Formula	Case	Theory	Remark	Result
Pca2_1 ZrO₂ (010) slab in vacuum (6 cation layers)	c-axis polarization, 3 H₂O added to each side of the slab, in-plane cell area 27 Å²	one-shot HSE06 on r2SCAN+rVV10 orbitals and geometries	the same calculation in r2SCAN+rVV10 missed its lab check; the bare film is only metastable	energy change from the bare film (per H2O taken up, negative if favorable) -1.155 eV
freestanding (001)-oriented tetragonal HfO₂ (P42/nmc) thin film with a thickness of 6 cation layers	Miller indices referred to a 3.6 × 3.6 × 5.2 Å cell, 2 NH₃ adsorbed per 25 Å² surface cell on each side	r2SCAN+rVV10	not checked against measurements; the bare film is only metastable; it may have no barrier to the lower form; only metastable	energy change from the bare film (per NH3 taken up, negative if favorable) -0.941 eV
Pca2_1 Hf₀.₅Zr₀.₅O₂ (001) slab in vacuum (6 cation layers)	polar axis c, Hf and Zr in alternate planes, with 1 × (O replaced by N on the positive face and O replaced by F on the negative face) per 26 Å² cell	HSE06 on r2SCAN+rVV10 geometries	not checked against measurements; rough, as the bare film leaves this phase	energy change from the bare film (per pair of charges put on the faces, taking up HF and NH3 and giving off H2O, negative if favorable) 2.677 eV